{"formula": "RaCa2Sb2", "sg": "P-3m1, #164", "case": "S_Sb defect, 1/12 substitution", "xc": "r2SCAN", "ΔE_sub [eV]": -0.7}
{"formula": "ScIn3S6", "sg": "R3, #146", "case": "Sb_S defect (site 2 of 2), 1/18 substitution", "xc": "PBEsol", "ΔE_sub [eV]": 2.5}
{"formula": "ordered BaS0.2Se0.8", "sg": "Immm, #71", "case": "P_Se defect (site 2 of 2), 1/20 substitution", "xc": "HSE06", "ΔE_sub [eV]": 3.3}
{"formula": "CsMo3S3", "sg": "P6_3/m, #176", "case": "Ti_Mo defect, 1/12 substitution", "xc": "SOGGA", "ΔE_sub [eV]": -0.5}
{"formula": "orthorhombic Cu2GeSe3", "sg": "Imm2", "case": "Au substituting for Ge, 1 in 5", "xc": "GAM", "remark": "doubtful: it includes the strain energy of another functional's geometry", "ΔE_sub [eV]": 1.2}
{"formula": "Cu3Sn", "sg": "I4/mmm, #139", "case": "Ni_Cu defect (site 2 of 2), 1/24 substitution", "xc": "r2SCAN+rVV10", "ΔE_sub [eV]": -0.5}
{"formula": "Pb3Hf2SnO9", "sg": "P3m1, #156", "case": "P_O defect (site 2 of 3), 1/18 substitution", "xc": "HSE06", "remark": "doubtful: it includes the strain energy of another functional's geometry", "ΔE_sub [eV]": 5.9}
{"formula": "Zr3TiVGe3", "sg": "P-31m, #162", "case": "Sb_Ge defect, 1/12 substitution", "xc": "MS-PBEl", "remark": "doubtful: it includes the strain energy of another functional's geometry", "ΔE_sub [eV]": 0.6}